Calculated properties

SrSc2S4 in Pnma / r2SCAN+rVV10 / shear modulus G 44 GPa / Young's modulus of elasticity 112 GPa
BaSr3In5Ga3Ge15(3-2-12) slab in R3 / r²SCAN (remark: perhaps lowered by a distortion) / surface energy γ 0.69 J m-2